Simulation summary

Compound, System, Functional, Remark, Result
gaseous Mo(NtBu)(OH)2, name: (tert-butylimido)dihydroxomolybdenum, ωB97X-D3(BJ), a ground state's spin is unsure, Mo–N separation 1.689 Å; Mo–O distance (center to ligand) 1.871 Å; bond angle ∠(N–Mo–O) 116 °; ∠O–Mo–O 127 °
gaseous Mo(NMe2)4⁻, "doublet, anion of: tetrakis(dimethylamido)molybdenum", ωB97X-D3(BJ), the ion is at best metastable, Mo–N distance (center to ligand) 2.021 Å; smallest angle subtended at molybdenum by two bonded nitrogen atoms 103 °; largest ∠N–Mo–N 123 °
gaseous Mo(NtBu)F⁻, "triplet, anion of: (tert-butylimido)fluoromolybdenum", ωB97X-D3(BJ), -, Mo–N separation 1.737 Å; Mo–F separation 1.971 Å; bond angle ∠(F–Mo–N) 177 °
ligand-exchange reaction MoOCl₃ + SiH₃N(CH₃)₂ → MoO(N(CH₃)₂)Cl₂ + SiH₃Cl in the gas phase, -, ωB97X-D3(BJ), -, Mo-N bond length in the first product (bond formed by the reaction) 1.88 Å; Mayer bond order of the first product's new molybdenum–nitrogen bond 1.13; Hirshfeld charge of Mo in the first product 0.73 e; Si-Cl bond length in the second product (bond formed by the reaction) 2.05 Å; MBO of the newly formed Si–Cl bond in product 2 1.13; Hirshfeld partial charge q(Si) in the second product 0.34 e